DFT results

PBEsol run on BiS₂Ti [P6̄m2, no. 187] finished: bulk modulus B = 76 GPa
PBEsol run on Au₂InZr [Pmmm, no. 47] finished: bulk modulus B = 115 GPa
r2SCAN run on RuZr [R3̄m, no. 166] finished: bulk modulus B = 193 GPa
HSE06+D3(BJ) run on ClH₂Lu [R3̄m, no. 166] finished: bulk modulus B = 48 GPa
r2SCAN run on CdSb₂ [Pna2₁, no. 33] finished: bulk modulus B = 38 GPa
PET-OMat-S (machine-learned potential) run on La2CuNiSb2 [P-6m2] finished: bulk modulus B = 76 GPa
HSE06 run on O₃VZn [Cmcm, no. 63] finished: bulk modulus B = 132 GPa
Stillinger-Weber (force field) run on CdS₃Te₂Zn₄ [R3m, no. 160] finished: bulk modulus B = 91 GPa
HSEsol run on CuGeNb₂ [P4/mmm, no. 123] finished: bulk modulus B = 188 GPa
PET-OMAD-S (machine-learned potential) run on Ca₂H₈PdPt [C2/m, no. 12] (remark: doubtful: it relaxed to a cell whose proportions differ from the given one's by over 8%) finished: bulk modulus B = 44 GPa
SevenNet-0 (machine-learned potential) run on GaHf₄P [I422, no. 97] finished: bulk modulus B = 145 GPa
PBEsol run on AgAuCuSbTe₄ [P222, no. 16] finished: bulk modulus B = 51 GPa